At the r2SCAN level, DyS6Ta3 (P6_322, No. 182) shows a formation energy of -1.58 eV per atom.
According to HSE06, NdZnPO (R-3m) has a formation energy of -1.95 eV per atom.
At the r2SCAN+rVV10 level, Fe4SnTa2Zn (P4/mmm, No. 123) shows a formation energy of -0.01 eV per atom.
According to r2SCAN+U, AlO6VW (P4_2nm, No. 102) has a formation energy of -2.64 eV per atom.
According to PBEsol, K3C4S (R-3m) has a formation energy of -0.41 eV per atom.
According to r2SCAN, AuCu2PbPdY (Cm, No. 8) has a formation energy of -0.42 eV per atom.
According to r2SCAN+rVV10, Cu3KO2 (P-3m1, No. 164) has a formation energy of -0.75 eV per atom.
At the r2SCAN+rVV10 level, Ag3Ru4Te8SBr (P21) shows a formation energy of -0.31 eV per atom.
According to r2SCAN, Ta3Al2 (Cmmm) has a formation energy of -0.28 eV per atom.
According to r2SCAN+rVV10, Ag3Au2 (I4/mmm) has a formation energy of -0.06 eV per atom.
At the r2SCAN level, Ba2SrFeMo2O9 (P4mm) shows a formation energy of -2.58 eV per atom.
According to HSE06, Al10Cs2Ge9HfO40Tl8 (P1, No. 1) has a formation energy of -2.17 eV per atom.
At the r2SCAN+rVV10 level, Pt3Te4 (P-3m1, No. 164) shows a formation energy of -0.38 eV per atom.
According to optB86b-vdW, copper(I) iodide (P4/nmm, No. 129) has a formation energy of -0.11 eV per atom. As measured, CuI (F-43m) has a formation enthalpy of -67.8 kJ/mol (298.15 K).
According to r2SCAN, HfAl3C3 (P63/mmc) has a formation energy of -0.42 eV per atom.
At the r2SCAN level, LaPt2Sr7 (Cmmm, No. 65) shows a formation energy of -0.49 eV per atom.
According to r2SCAN, B6MgTiZr (P6mm, No. 183) has a formation energy of -0.76 eV per atom.
At the r2SCAN+rVV10 level, HgSe4W2 (P-3m1, No. 164) shows a formation energy of -0.51 eV per atom.
According to PBEsol, NbN (R-3m) has a formation energy of -1.23 eV per atom. Measurements on NbN (phase not stated) find a formation enthalpy of -1.22 eV/atom (298 K).
At the r2SCAN+rVV10 level, antimony pentasulfide (P2_1, No. 4) shows a formation energy of -0.15 eV per atom.
According to r2SCAN+rVV10, HgSnSe2 (P3m1) has a formation energy of -0.31 eV per atom.
At the r2SCAN level, B9Cu4Se9 (P-1, No. 2) shows a formation energy of -0.21 eV per atom.
According to PBEsol, SrHfTaVCo2RuSb4 (R3m) has a formation energy of -0.53 eV per atom.
According to r2SCAN, MnRe2Ta (Fm-3m, No. 225) has a formation energy of -0.10 eV per atom.
At the r2SCAN+U level, IrNbO16Ti6 (C2/m, No. 12) shows a formation energy of -2.98 eV per atom.
According to r2SCAN, Li2Cu4GeSi (P4/mmm) has a formation energy of -0.19 eV per atom.
According to vdW-DF3-opt2, ClCs2 (P4/nmm, No. 129) has a formation energy of -1.40 eV per atom.
According to r2SCAN, Ga11Ti2V11O48 (P1) has a formation energy of -2.38 eV per atom.
According to r2SCAN, Ca2FGa2GeInO12Si2 (P2_1/m, No. 11) has a formation energy of -2.60 eV per atom.
According to r2SCAN+rVV10, AuIr9Sb10Sc2Zr8 (Cm, No. 8) has a formation energy of -1.06 eV per atom.
At the r2SCAN+rVV10 level, Ge3MgSe4 (R3m, No. 160) shows a formation energy of -0.49 eV per atom.
According to r2SCAN, Pb6UO12 (R3) has a formation energy of -1.50 eV per atom.